{"compound": "Ga2Te3", "space_group": "Imm2", "system": "at 300 K", "method": "r2SCAN+rVV10", "κL along a [W/(m·K)]": 6.5, "phonon thermal conductivity along b [W/(m·K)]": 2.9, "lattice thermal conductivity κl in the c direction [W/(m·K)]": 2.6, "measured": "Ga2Te3 (sphalerite, F-43m): thermal conductivity 0.469 W/(m K) (300 K, lattice part); Ga2Te3 (α, F-43m): thermal conductivity 0.47 W/(m K) (300 K)"}
{"compound": "Na2AgF4", "space_group": "P2_1/c", "system": "at a temperature of 300 K", "method": "r2SCAN", "κL along a [W/(m·K)]": 2.9, "phonon thermal conductivity along b [W/(m·K)]": 1.9, "lattice thermal conductivity κl in the c direction [W/(m·K)]": 2.6}
{"compound": "IrBr3", "space_group": "C2/m", "system": "at 600 K", "method": "r2SCAN+rVV10", "κL along a [W/(m·K)]": 4.3, "phonon thermal conductivity along b [W/(m·K)]": 4.2, "lattice thermal conductivity κl in the c direction [W/(m·K)]": 0.91}
{"compound": "YAlIrO6", "space_group": "P-31c", "system": "at a temperature of 300 K", "method": "r2SCAN", "phononic part of the thermal conductivity [W/(m·K)]": 8.8, "lattice thermal conductivity without isotope scattering [W/(m·K)]": 8.8, "κph with boundary scattering for 100 nm grains [W/(m·K)]": 5.6, "thermal diffusivity α (lattice only) [mm²/s]": 3.4, "isochoric heat capacity per unit volume [MJ/(m³ K)]": 2.56, "heat-capacity-weighted relative anharmonic linewidth (% of phonon frequency)": 1.2}
{"compound": "Co5B16", "space_group": "Pmma", "system": "at 600 K", "method": "r2SCAN", "remark": "metallic, and in good metals electrons carry most of the heat; the lattice part leaves out scattering by electrons, so may be too high", "κL along a [W/(m·K)]": 5.0, "phonon thermal conductivity along b [W/(m·K)]": 9.2, "lattice thermal conductivity κl in the c direction [W/(m·K)]": 6.6}
{"compound": "Ba3YPtRuO9", "space_group": "C2/m", "system": "at a temperature of 300 K", "method": "r2SCAN", "phononic part of the thermal conductivity [W/(m·K)]": 1.9, "lattice thermal conductivity without isotope scattering [W/(m·K)]": 1.9, "κph with boundary scattering for 100 nm grains [W/(m·K)]": 1.6, "thermal diffusivity α (lattice only) [mm²/s]": 0.82, "isochoric heat capacity per unit volume [MJ/(m³ K)]": 2.29, "heat-capacity-weighted relative anharmonic linewidth (% of phonon frequency)": 2.3}
{"compound": "BiCoRuO6", "space_group": "P312", "system": "at 600 K", "method": "r2SCAN+U", "remark": "metallic, and in good metals electrons carry most of the heat; the lattice part leaves out scattering by electrons, so may be too high", "phononic part of the thermal conductivity [W/(m·K)]": 2.6, "lattice thermal conductivity without isotope scattering [W/(m·K)]": 2.6, "κph with boundary scattering for 100 nm grains [W/(m·K)]": 2.3, "thermal diffusivity α (lattice only) [mm²/s]": 0.77, "isochoric heat capacity per unit volume [MJ/(m³ K)]": 3.31, "heat-capacity-weighted relative anharmonic linewidth (% of phonon frequency)": 3.7}
{"compound": "NiGe3P4", "space_group": "I-42m", "system": "at a temperature of 600 K", "method": "r2SCAN", "phononic part of the thermal conductivity [W/(m·K)]": 23, "lattice thermal conductivity without isotope scattering [W/(m·K)]": 24, "κph with boundary scattering for 100 nm grains [W/(m·K)]": 11, "thermal diffusivity α (lattice only) [mm²/s]": 11, "isochoric heat capacity per unit volume [MJ/(m³ K)]": 2.12, "heat-capacity-weighted relative anharmonic linewidth (% of phonon frequency)": 1.2}
{"compound": "Mn5Ge2", "space_group": "Ibam", "system": "at a temperature of 600 K", "method": "r2SCAN", "remark": "metallic, and in good metals electrons carry most of the heat; the lattice part leaves out scattering by electrons, so may be too high", "phononic part of the thermal conductivity [W/(m·K)]": 2.1, "lattice thermal conductivity without isotope scattering [W/(m·K)]": 2.1, "κph with boundary scattering for 100 nm grains [W/(m·K)]": 1.9, "thermal diffusivity α (lattice only) [mm²/s]": 0.73, "isochoric heat capacity per unit volume [MJ/(m³ K)]": 2.80, "heat-capacity-weighted relative anharmonic linewidth (% of phonon frequency)": 3.9}
{"compound": "BaLa2Se4", "space_group": "Cmcm", "system": "at a temperature of 300 K", "method": "r2SCAN+rVV10", "κL along a [W/(m·K)]": 1.6, "phonon thermal conductivity along b [W/(m·K)]": 1.3, "lattice thermal conductivity κl in the c direction [W/(m·K)]": 0.97}
{"compound": "NiFeO3", "space_group": "R3", "system": "at a temperature of 300 K", "method": "r2SCAN+U", "κL along a [W/(m·K)]": 12, "phonon thermal conductivity along b [W/(m·K)]": 12, "lattice thermal conductivity κl in the c direction [W/(m·K)]": 11}
{"compound": "AuPS2", "space_group": "Pm", "system": "at 300 K", "method": "r2SCAN+rVV10", "κL along a [W/(m·K)]": 12, "phonon thermal conductivity along b [W/(m·K)]": 18, "lattice thermal conductivity κl in the c direction [W/(m·K)]": 3.4}
{"compound": "La2MnGaO6", "space_group": "P21/c", "system": "at 600 K", "method": "r2SCAN+U", "phononic part of the thermal conductivity [W/(m·K)]": 2.4, "lattice thermal conductivity without isotope scattering [W/(m·K)]": 2.4, "κph with boundary scattering for 100 nm grains [W/(m·K)]": 2.1, "thermal diffusivity α (lattice only) [mm²/s]": 0.75, "isochoric heat capacity per unit volume [MJ/(m³ K)]": 3.24, "heat-capacity-weighted relative anharmonic linewidth (% of phonon frequency)": 6.8}
{"compound": "InSiS3", "space_group": "P-31m", "system": "at a temperature of 600 K", "method": "r2SCAN+rVV10", "κL along a [W/(m·K)]": 3.3, "phonon thermal conductivity along b [W/(m·K)]": 3.3, "lattice thermal conductivity κl in the c direction [W/(m·K)]": 1.1}
{"compound": "Cu3Sn", "space_group": "Cmcm", "system": "at a temperature of 300 K", "method": "r2SCAN", "remark": "metallic, and in good metals electrons carry most of the heat; the lattice part leaves out scattering by electrons, so may be too high", "phononic part of the thermal conductivity [W/(m·K)]": 1.6, "lattice thermal conductivity without isotope scattering [W/(m·K)]": 1.6, "κph with boundary scattering for 100 nm grains [W/(m·K)]": 1.5, "thermal diffusivity α (lattice only) [mm²/s]": 0.55, "isochoric heat capacity per unit volume [MJ/(m³ K)]": 2.84, "heat-capacity-weighted relative anharmonic linewidth (% of phonon frequency)": 5.1, "measured": "Cu3Sn (ε, orthorhombic, Cmcm): thermal conductivity 0.704 W/(cm K)"}
{"compound": "RbDy2Cl7", "space_group": "Pnma", "system": "at a temperature of 300 K", "method": "r2SCAN+rVV10", "κL along a [W/(m·K)]": 0.29, "phonon thermal conductivity along b [W/(m·K)]": 1.0, "lattice thermal conductivity κl in the c direction [W/(m·K)]": 0.73}
{"compound": "ZnInCrS4", "space_group": "Imma", "system": "at 300 K", "method": "r2SCAN", "phononic part of the thermal conductivity [W/(m·K)]": 8.2, "lattice thermal conductivity without isotope scattering [W/(m·K)]": 8.2, "κph with boundary scattering for 100 nm grains [W/(m·K)]": 3.6, "thermal diffusivity α (lattice only) [mm²/s]": 4.3, "isochoric heat capacity per unit volume [MJ/(m³ K)]": 1.89, "heat-capacity-weighted relative anharmonic linewidth (% of phonon frequency)": 1.4}
{"compound": "Mg2TaMoO6", "space_group": "R3", "system": "at a temperature of 300 K", "method": "r2SCAN+U", "κL along a [W/(m·K)]": 8.9, "phonon thermal conductivity along b [W/(m·K)]": 8.9, "lattice thermal conductivity κl in the c direction [W/(m·K)]": 9.3}
{"compound": "Tb(SeO3)Cl", "space_group": "Pnma", "system": "at a temperature of 300 K", "method": "r2SCAN", "κL along a [W/(m·K)]": 1.1, "phonon thermal conductivity along b [W/(m·K)]": 3.3, "lattice thermal conductivity κl in the c direction [W/(m·K)]": 1.8}
{"compound": "indium tellurate", "space_group": "Pnnm", "system": "at a temperature of 300 K", "method": "r2SCAN", "κL along a [W/(m·K)]": 8.6, "phonon thermal conductivity along b [W/(m·K)]": 16, "lattice thermal conductivity κl in the c direction [W/(m·K)]": 12}
{"compound": "SrGa2Te2Se2", "space_group": "Cccm", "system": "at 300 K", "method": "r2SCAN+rVV10", "phononic part of the thermal conductivity [W/(m·K)]": 1.6, "lattice thermal conductivity without isotope scattering [W/(m·K)]": 1.6, "κph with boundary scattering for 100 nm grains [W/(m·K)]": 1.2, "thermal diffusivity α (lattice only) [mm²/s]": 1.2, "isochoric heat capacity per unit volume [MJ/(m³ K)]": 1.33, "heat-capacity-weighted relative anharmonic linewidth (% of phonon frequency)": 1.7}
{"compound": "Ba3Mn2S7", "space_group": "I4/mmm", "system": "at a temperature of 300 K", "method": "r2SCAN", "remark": "metallic, and in good metals electrons carry most of the heat; the lattice part leaves out scattering by electrons, so may be too high", "κL along a [W/(m·K)]": 1.2, "phonon thermal conductivity along b [W/(m·K)]": 1.2, "lattice thermal conductivity κl in the c direction [W/(m·K)]": 0.57}
{"compound": "RbDyS2", "space_group": "R-3m", "system": "at a temperature of 600 K", "method": "r2SCAN+rVV10", "phononic part of the thermal conductivity [W/(m·K)]": 2.1, "lattice thermal conductivity without isotope scattering [W/(m·K)]": 2.1, "κph with boundary scattering for 100 nm grains [W/(m·K)]": 1.7, "thermal diffusivity α (lattice only) [mm²/s]": 1.4, "isochoric heat capacity per unit volume [MJ/(m³ K)]": 1.52, "heat-capacity-weighted relative anharmonic linewidth (% of phonon frequency)": 3.7}
{"compound": "PrVO4", "space_group": "I41/amd", "system": "at 300 K", "method": "r2SCAN", "κL along a [W/(m·K)]": 8.3, "phonon thermal conductivity along b [W/(m·K)]": 8.3, "lattice thermal conductivity κl in the c direction [W/(m·K)]": 11}